InAu2Sb (space group Pmmm) by GGA-PBEsol => length of lattice vector a 3.931 Å, cell length b 4.014 Å, c-axis lattice parameter 5.677 Å, mass density 11.69 g/cm^3, mean nearest-neighbour (NN) spacing 2.809 Å
Ge1 I1 O6 Sc1 (space group P312) by MACE-MPA-0 (machine-learned potential) (remark: without LO-TO splitting) => highest optical phonon frequency at Γ 602 cm^-1
InGa2AlSb4 (space group Amm2) by HSE06 hybrid DFT (remark: doubtful) => electron band mass 0.05 m₀
ZrTiTa2Ge2 (space group I4mm) by MACE-MPA-0 (machine-learned potential) => volume 18.1 Å^3/atom
Hf1 S1 Se3 Ti1 (space group P3m1), at 1.5 GPa by r²SCAN+rVV10 => average DOS within approximately ±0.2 eV of the Fermi level 0.108 states/eV per atom
Cd4 S3 Se1 (space group I4/mmm) by mBEEF => formation energy from the elements -0.55 eV per atom
A15 V₃Sn by HSE06 hybrid DFT => average DOS within approximately ±0.4 eV of the Fermi level 0.871 states/eV per atom
CsK2I3 (space group P-3m1) by WC => volume 47.4 Å^3/atom